Compound; Space group; System; Method; Formation energy [eV]
ordered PbSe0.5Te0.5; P1; neutral Te-on-Pb antisite (site 5 of 6), 24-atom supercell, referenced to the pure elements; SevenNet-l3i5 (machine-learned potential); 1.38